Computed values

When the (100) surface of tetragonal Ti8MnPd3In4 (P4/mmm) is calculated with r²SCAN, the specific surface energy is 1.61 J/m2.
We ran r²SCAN on trigonal NiGe6 (P-3m1) and found that its theoretical density is 6.07 g/cm³, its signed distance to the hull of all other phases (positive above) is 107 meV/atom, its cohesive energy per atom is 3.96 eV per atom and its D(EF) is 0.29 per eV per atom.
We ran r²SCAN on Li2Be4SiP2 (I4/mmm) and found that its shear elastic modulus is 54 GPa and its Young's modulus E is 130 GPa.
We ran r²SCAN on Co5Ga8 (P4/mmm) (remark: the magnetic order is undecided) and found that its maximum local magnetic moment is 0.85 μB, its magnetisation μ0M is 0.05 T, its unsigned degree of spin polarisation at EF is 14 % and its energy change from FM to the most stable non-FM ordering is -2 meV per magnetic atom.
When orthorhombic NiSe2 (Pnma) is calculated with r2SCAN+rVV10, the maximum local magnetic moment is 0.69 μB, the magnetisation μ0M is 0.00 T, the unsigned degree of spin polarisation at EF is 0.00 % and the energy change from FM to the most stable non-FM ordering is -23 meV per magnetic atom.
When trigonal Li2Zn3P2H2 (P3m1) is calculated with r²SCAN, the net magnetization is 0.00 μB/atom.
When triclinic Sr2SnWO6 (P-1) is calculated with r²SCAN, the formation energy from the elements is -2.58 eV per atom.
When rhombohedral Na7TaO6 (R3) is calculated with r²SCAN, the mean atomic volume is 12.9 Å³ per atom.
When cubic GaGe14Bi (F-43m) is calculated with r²SCAN, the bulk modulus K is 64 GPa.
We ran r²SCAN on the (10-1) surface of Mg2NbN3 (Cc) and found that its specific surface energy is 1.27 J/m2.
When monoclinic FePdAs3Se (P2_1) (double counting: fixed, bands: r2scan, kelvin: 600) is calculated with r2SCAN+DMFT at 600 K with a fixed double counting, paramagnetic, the paramagnetic DMFT band gap is 0.0 eV, the m*/m_band (DMFT) is 1.21, the Sommerfeld coefficient γ per formula unit from DMFT is 7.8 mJ/(mol K²), the largest persistent on-site moment along one axis in the paramagnetic DMFT solution is 0.25 μB and the maximum instantaneous local moment along a single axis (DMFT) is 1.59 μB.
When tetragonal VGaSi2 (P4/nmm) is calculated with r²SCAN, the theoretical density is 5.38 g/cm³, the signed distance to the hull of all other phases (positive above) is 193 meV/atom, the cohesive energy per atom is 4.37 eV per atom and the D(EF) is 0.39 per eV per atom.
When monoclinic Cr2CoGa (P2/m) is calculated with r²SCAN, the formation energy from the elements is -0.10 eV per atom.
We ran r²SCAN on tetragonal Pt4Ge (P4/nbm) and found that its net magnetization is 0.00 μB/atom.
When orthorhombic TiNiH3 (Cmcm) is calculated with r²SCAN, the bulk modulus K is 164 GPa.
When LiMnOs3 (C2/m) is calculated with r²SCAN, the mean atomic volume is 14.6 Å³ per atom.